Pb2TiTcO6 (Amm2)
functional: r2SCAN+U
density ρ: 8.64 g/cc
energy relative to competing phases: 8 meV/atom

ThFe3Al2 (Cmmm)
functional: r2SCAN
density ρ: 7.58 g/cc
energy relative to competing phases: 27 meV/atom
E_coh: 4.75 eV/atom
N(EF): 0.71 per eV per atom

Re₄Sr₁₁O₂₄ (I4₁/a)
functional: r2SCAN
density ρ: 6.31 g/cc
energy relative to competing phases: -14 meV/atom
E_coh: 5.73 eV/atom

AlLaGe (I4₁md)
functional: r2SCAN
density ρ: 5.60 g/cc
E_coh: 4.60 eV/atom
N(EF): 0.121 per eV per atom

ZnCo₄GdSi₃ (P4/mmm)
functional: r2SCAN
density ρ: 7.76 g/cc
energy relative to competing phases: 23 meV/atom
E_coh: 4.77 eV/atom
N(EF): 0.29 per eV per atom

Ca₃AsBr₃ (Pm-3m)
functional: r2SCAN
density ρ: 3.48 g/cc
energy relative to competing phases: 6 meV/atom
E_coh: 3.92 eV/atom

ordered Cs₀.₈Rb₀.₂Br (R-3m)
functional: r2SCAN+rVV10
density ρ: 4.46 g/cc
energy relative to competing phases: 5 meV/atom
E_coh: 3.18 eV/atom

ScFeSr₄O₈ (P4/mmm)
functional: r2SCAN
density ρ: 4.91 g/cc
energy relative to competing phases: 66 meV/atom
E_coh: 5.53 eV/atom
N(EF): 0.42 per eV per atom

Si₇P₃H₁₃ (R3)
functional: r2SCAN
density ρ: 0.94 g/cc
energy relative to competing phases: 19 meV/atom
E_coh: 3.21 eV/atom

BeB₃O₅F (P1)
functional: PBE
density ρ: 2.86 g/cc
energy relative to competing phases: 44 meV/atom
E_coh: 6.44 eV/atom

L10 PdMn
functional: r2SCAN
density ρ: 9.12 g/cc
energy relative to competing phases: -82 meV/atom
E_coh: 4.21 eV/atom
N(EF): 0.11 per eV per atom

YNiPb (P-62m)
functional: r2SCAN
density ρ: 9.45 g/cc
energy relative to competing phases: 15 meV/atom
E_coh: 4.35 eV/atom
N(EF): 0.46 per eV per atom